With ωB97M-V/SMD//B3LYP-D4 with no outer waters, we obtain for aqueous [Sr(C4H4O6)(H2O)6] (dodecahedral, singlet, ligand bound by 2 carboxyl O, protonated at alcohol O ×2; ligand, in any protonation state: L-tartrate) a Wiberg bond index between Sr and the carboxyl O of the ligand of 0.06, a smallest WBI between Sr and a coordinated water molecule of 0.04 and a largest Sr–O(water) Wiberg bond index of 0.05.